First-principles data

Task: estimate the MS1 result for Pb3SeTe2 in C2/c (remark: doubtful: it includes the strain energy of another functional's geometry).
Answer: formation energy per atom -0.40 eV atom⁻¹

Q: What does SCAN+rVV10 give for In2ZnSiO6 in R-3?
A: The formation energy per atom is -2.09 eV atom⁻¹.

Task: estimate the r2SCAN result for ScYK2Te4 in P2/m.
Answer: formation energy per atom -1.58 eV atom⁻¹

Task: estimate the r2SCAN result for AlTiHf2C4 in Pmmm.
Answer: formation energy per atom -0.63 eV atom⁻¹